Simulation summary

Q: What does HSE give for Co on Zn's site in ZnInGaO4 (R3m) (ordered model, neutral, 3 unpaired electrons)?
A: The distance from Co to O (the 3 nearest O) is 2.00 Å, the stretching force constant between Co and O (the 3 nearest O) is 5.5 eV/Å², the distance from Co to O (the 4th nearest O) is 2.01 Å, the stretching force constant between Co and O (the 4th nearest O) is 4.4 eV/Å², the distance from Co to O (the 5th nearest O) is 2.41 Å and the stretching force constant between Co and O (the 5th nearest O) is -1.0 eV/Å².